Simulation summary

crystal; space group; case; measured; method; result
monoclinic FMo2O3; P21, #4; -; -; r²SCAN; "site magnetic moment (max.) 0.67 Bohr magnetons; saturation magnetic polarisation Js 0.00 T; ferromagnetic stabilization energy relative to the lowest competing magnetic order -33 meV per magnetic atom"
rhombohedral KO2Sc; R-3m, #166; -; -; r²SCAN; ΔHf -3.0 eV per atom
CsNbO2F2; Pc; -; -; r²SCAN; magnetization M 0.0 μB/atom
tetragonal BiO6Sn2; P42/mnm, #136; -; -; a learned potential, on a structure that the potential relaxed and DFT didn't; "equilibrium volume V0 from ML force field relaxation only (no DFT relaxation) 12.84 Å³/atom; MLFF formation energy E_form of the MLFF-optimised structure without DFT re-optimisation -1.569 eV per atom; MLIP energy above competing phases (MLIP-relaxed structure, no DFT relaxation) 108 meV per atom"
monoclinic Mg2O8Pd3; C2/m, #12; -; -; HSE; calculated direct gap Eg^dir 2.87 eV
monoclinic Br5Te2Zr (021) surface; C2/m, #12; -; -; r²SCAN+rVV10; γ_surf 0.2 J/m²
orthorhombic GeSSe (100) surface; I212121, #24; -; -; r²SCAN; IP 5.9 eV
monoclinic ClOSb; P21/c, #14; -; -; r²SCAN+rVV10 with the gap of HSE06, with independent particles; "193 nm k value of the film 1.34; 193 nm refractive index (RI) of the film 2.33"
Ag3CuO6; P1; -; -; r²SCAN+U; ΔHf -0.2 eV per atom
rhombohedral InScSe2; R-3m, #166; -; -; r²SCAN+rVV10; "shear elastic modulus 28 GPa; Young's modulus E 71 GPa"
orthorhombic InS; Pnnm, #58; -; -; HSE06 with spin-orbit coupling where it matters, averaged at 300 K, over all directions; direction-averaged hole mass from HSE06 0.72 m₀
zinc-blende BSb; -; -; -; HSE; cell volume per atom 18 Å³/atom
KNaGa2Sb8; Pmn21; temperature: 300; -; r²SCAN+rVV10; "highest principal lattice thermal conductivity (LTC) at 300 K from an r2SCAN phonon BTE calculation 1.59 W/m-K; lattice contribution to the thermal conductivity at 300 K (directional average, single isotope per element, r2SCAN + BTE) 0.79 W/m-K; four-phonon scattering fraction for heat-carrying modes at 300 K from the Boltzmann transport equation with r2SCAN 19.2 %; κ-weighted median phonon MFP (r2SCAN, BTE, 300 K) 9.7 nm; r2SCAN-BTE κl ∥ a at 300 K 1.59 W/m-K; κ_lat,b (300 K, BTE, r2SCAN) 0.37 W/m-K"
orthorhombic B4Cr3Si (111) surface; Pmmm, #47; -; -; r²SCAN; E_vac − EF 4.9 eV
cubic MoNb3; Fm-3m, #225; spin-orbit: if heavy; Nb0.75Mo0.25 (alloy, bcc, Im-3m): superconducting temperature 3.4 K; isotropic Eliashberg theory in r²SCAN; isotropic Eliashberg Tc 6.7 K
In4AsP3; P-43m; -; -; r²SCAN+rVV10; "largest longitudinal-mode acousto-optic figure of merit 64.54 10⁻¹⁵ s³/kg; maximum Brillouin figure of merit n⁷p²/(ρv) 1642.8 10⁻⁹ m² s/kg; pressure coefficient of the mean refractive index -27.89 10⁻³ per GPa; highest photoelastic stress coefficient 22.7 per TPa"